Calculated properties

Cs₂RuTe₃O₁₂ (R3̄m, no. 166) | DFT (r2SCAN) | Cs 5p orbital occupancy per atom: 6.0 | VBM-referenced center of mass of the occupied Cs 5p partial DOS: -7.03 eV | Ru 4d orbital occupancy per atom: 5.7 | VBM-referenced center of mass of the occupied Ru 4d partial DOS: -3.54 eV | Te 5s orbital occupancy per atom: 0.7 | VBM-referenced center of mass of the occupied Te 5s partial DOS: -11.15 eV